When an In atom (neighbours O at 2.11, 2.17, 2.20, 2.25 and 2.30 Å; H at 1.92 Å; nearest metal Ga at 3.11 Å; 1.92 Å from the defect) at an O vacancy holding one H (charge +1; as H on metal; the missing O was bonded to 3 In and 1 Ga; nearest metals In at 2.2 Å, Ga at 2.3 Å, In at 2.3 Å, In at 2.7 Å and Ga at 3.6 Å) in amorphous InGaZnO4 is calculated with LAK ΔSCF on r²SCAN geometries (remark: not checked against measurements; a learned potential made the glass; without the cell's charged background, about 0.2 eV higher per unit of positive charge), the ΔBE(In 3d) relative to the In mean in the defect-free film is -0.03 eV.